{"compound": "interstitial-type H defect near the boundary of non-crystalline Al2O3 on non-crystalline SiO2", "system": "host a-Al2O3, depth from interface 2: 4.9 Å, bonded neighbors: 1 O at q = +1, 2 Al at q = -1", "method": "HSE06", "remark": "one site in one model; includes a wider rearrangement of the stack; not converged with the cell's size; this method missed its lab check", "transition level above valence band of amorphous Al2O3 (+1/-1) [eV]": 3.70, "transition level below conduction band of amorphous Al2O3 (+1/-1) [eV]": 1.74, "transition level above valence band of amorphous SiO2 (+1/-1) [eV]": 4.19, "transition level below conduction band of amorphous SiO2 (+1/-1) [eV]": 3.29}